First-principles data

According to DFT-PBEsol, Co6 Ge6 Ti1 (No. 191) (-3.6% biaxial (112̄0) strain at constant perpendicular cell length) has an average distance from each atom to its closest neighbor of 2.340 Å, a shortest bond length from Ti to its first coordination sphere of 2.466 Å and a largest Ti–ligand distance in the first coordination shell of 3.086 Å. At the DFT-PBEsol level, ordered Ga₀.₅Al₀.₅N (No. 160) (shear strain of +2.25% between the [112̄0] and [11̄00] directions) shows an average distance from each atom to its closest neighbor of 1.902 Å, a shortest bond length from N to its first coordination sphere of 1.888 Å and a largest N–ligand distance in the first coordination shell of 1.956 Å. At the DFT-PBE level, tellurium (No. 221) (-3.6% biaxial (001) strain at constant perpendicular cell length) shows an average distance from each atom to its closest neighbor of 3.084 Å, a shortest bond length from Te to its first coordination sphere of 3.084 Å and a largest Te–ligand distance in the first coordination shell of 3.199 Å. At the DFT-r2SCAN level, C7 Mo6 W1 (No. 187) (+1.6% biaxial (112̄0) strain at constant perpendicular cell length) shows an average distance from each atom to its closest neighbor of 2.217 Å, a shortest bond length from C to its first coordination sphere of 2.216 Å and a largest C–ligand distance in the first coordination shell of 2.233 Å. According to DFT-PBEsol, WS3 (Imma) (+2% biaxial strain in the (010) plane, other dimensions held) has an average distance from each atom to its closest neighbor of 2.308 Å, a shortest bond length from W to its first coordination sphere of 2.330 Å and a largest W–ligand distance in the first coordination shell of 2.387 Å. At the DFT-PBEsol level, ordered In₀.₄Ga₀.₄Al₀.₂As (No. 160) (shear strain of +1.2% between the [112̄0] and [11̄00] directions) shows an average distance from each atom to its closest neighbor of 2.484 Å, a shortest bond length from Al to its first coordination sphere of 2.445 Å and a largest Al–ligand distance in the first coordination shell of 2.504 Å. At the DFT-PBEsol level, C1 Na2 S1 Zn2 (No. 99) (in the unit cell of Na₂Mn₂CS) shows an average distance from each atom to its closest neighbor of 2.358 Å and an average distance from the Zn site to its 2 nearest neighbors of 2.017 Å. According to DFT (LDA), BiSeBr (Pnma) (on the lattice of BiSeI) has an average distance from each atom to its closest neighbor of 2.823 Å and an average distance from the Br site to its 2 nearest neighbors of 3.022 Å. At the DFT-PBEsol level, a sheet of WMoS2Se2 (+0.8% biaxial strain in its plane) shows an average distance from each atom to its closest neighbor of 2.437 Å, a vertical distance between the top and bottom atoms of 3.349 Å, a shortest bond length from S to its first coordination sphere of 2.390 Å and a largest S–ligand distance in the first coordination shell of 2.406 Å. At the DFT-r2SCAN level, HfZr5N6 (C2/m) (+1.5% biaxial strain in the (010) plane, other dimensions held) shows an average distance from each atom to its closest neighbor of 2.287 Å, a shortest bond length from Hf to its first coordination sphere of 2.260 Å and a largest Hf–ligand distance in the first coordination shell of 2.275 Å. According to DFT-PBE, Cs1 Pt2 Se3 (No. 166) (+1% biaxial (0001) strain at constant perpendicular cell length) has an average distance from each atom to its closest neighbor of 2.683 Å, a shortest bond length from Pt to its first coordination sphere of 2.481 Å and a largest Pt–ligand distance in the first coordination shell of 2.562 Å. At the DFT-PBEsol level, MgLaGa (P-62m) (on the lattice of MgGdGa) shows an average distance from each atom to its closest neighbor of 2.903 Å and an average distance from the La site to its 15 nearest neighbors of 3.391 Å.